Formula; Space group; observed; Functional; Remark; B0 [GPa]
Ti4As4Te3Se; C2; -; DFT (PBEsol); doubtful: it relaxed to a cell whose proportions differ from the given one's by over 8%; 101
Rb2CdF2Br2; I4/mmm; -; HSE06 hybrid DFT; -; 19
MgCdZn2Te4; R3m; -; MACE-MPA-0 (machine-learned potential); -; 39
SrRuRhAs2; I-4m2; -; optB88-vdW; -; 85
FeTaCSe2; P3m1; -; HSE06+D3(BJ); -; 87
hexagonal MoSi2; -; MoSi2 (tetragonal, I4/mmm): bulk modulus = 191.8 GPa (about 95% dense, 5.991 g/cc); r2SCAN meta-GGA; -; 222
Pb4C3Ge; I-42m; -; PET-MAD-S 1.6 (machine-learned potential); -; 69
Zr2VRe; R-3m; -; SevenNet-l3i5 (machine-learned potential); -; 145
BaMg2Zn2; C2/m; -; MACE-MPA-0 (machine-learned potential); -; 28
SrPd2Al; P63/mmc; -; DFT (PBEsol); -; 60
Mg2Zn2Se3Te; R3m; -; PET-OMAD-S (machine-learned potential); -; 49
HfTiBS; R3m; -; MACE-MPA-0 (machine-learned potential); -; 146